{"formula": "AlN (aluminium nitride)", "case": "defect pair of scandium at the aluminum position and the nitrogen self-interstitial (Sc(Al)–N(i)), charge +1, spin 1, about Cs symmetry, nucleus: Al with 4 N at 1.86 to 1.90 Å, 4.34 Å from the atom with the most spin, mean of 2 alike", "xc": "r2SCAN on HSE06 geometries", "remark": "the isotropic part lacks core polarization", "²⁷Al isotropic hyperfine coupling constant [MHz]": 3.90, "²⁷Al dipolar hyperfine coupling b (A_∥ = a_iso + 2b) [MHz]": 0.58}